Task: estimate the r2SCAN on HSE06 geometries result for a pair made of an O vacancy defect and substitutional Ta on the Hf site in ordered Hf0.5Zr0.5O2 (Pc, No. 7) (polar orthorhombic phase, Hf and Zr in alternate (001) planes, charge -2, spin 1/2, on the O site with 1 Hf and 2 Zr at a mean 2.11 Å, about C1 symmetry, nucleus: O with 2 Zr at 2.03 to 2.16 Å and 1 Hf at 2.09 Å, 3.61 Å from the atom with the most spin).
Answer: site spin magnetisation (Voronoi-cell integration) 0.026 electrons

Task: estimate the RPBE result for a 4-atom Mn cluster on Pt(111) (unreacted with the surface) (remark: the same calculation in r2SCAN+rVV10 missed its lab check).
Answer: energy of the heaped or upright form relative to the flat-lying form 1.75 eV